Computed values

| crystal | space group | system | method | remark | result |
|---|---|---|---|---|---|
| Cu5Sr | P6/mmm, hexagonal | (0001) biaxial strain, ε∥ = +3% | PBE | - | density of states within about 0.4 eV of the Fermi energy 0.406 states/eV per atom |
| ZrCuSi2 | P4/nmm | neutral Zr interstitial, 32-atom cell | PBE | - | density of states within about 0.4 eV of the Fermi energy 0.276 states/eV per atom |
| TaGe2 | P3212 | Al substituting for Ge, 1 in 18 | LDA | - | density of states within about 0.4 eV of the Fermi energy 0.319 states/eV per atom |
| Hf2Ti3N5 | I4/mmm | - | PBEsol | - | density of states within about 0.4 eV of the Fermi energy 0.384 states/eV per atom |
| ReMoS3Te | P3m1, trigonal | - | PBE | - | density of states within about 0.4 eV of the Fermi energy 0.318 states/eV per atom |
| W3Zr2Si4 | C2/m | - | r2SCAN | - | density of states within about 0.4 eV of the Fermi energy 0.482 states/eV per atom |
| Hf2CSn MAX phase | - | neutral Sn-on-Hf antisite, simulation box of 32 atoms | r2SCAN | - | density of states within about 0.4 eV of the Fermi energy 0.328 states/eV per atom |
| NbMo3S8 | Imm2 | N substituting for S (site 4 of 4), 12.5% N | LDA | doubtful: the average over energy may be far from the value at the Fermi level itself, and can even change the other way | density of states within about 0.4 eV of the Fermi energy 0.257 states/eV per atom |
| FeLiAs | P4/nmm, tetragonal | - | PBEsol | - | density of states within about 0.4 eV of the Fermi energy 0.669 states/eV per atom; spin polarization near the Fermi level -25.25 %; largest single-site spin moment (m_max) 0.314 μ_B |
| CdO | Fm-3m | - | LDA | doubtful | density of states within about 0.4 eV of the Fermi energy 0.046 states/eV per atom |
| SnGe5Si2 | Cm | In substituting for Ge (site 2 of 3), 20% In | PBE | - | density of states within about 0.4 eV of the Fermi energy 0.322 states/eV per atom |
| CuAl3 | P4/mmm | Sn substituting for Al (next to 12 Al), 1 in 24 | r2SCAN | - | density of states within about 0.4 eV of the Fermi energy 0.316 states/eV per atom |